First-principles data

- In2Ga7BN10 (space group P1): MS0 (remark: doubtful: it includes the strain energy of another functional's geometry) InGa₄N₅–InB₄N₅ mixing energy (Cm endmembers as reference) 49.83 meV/atom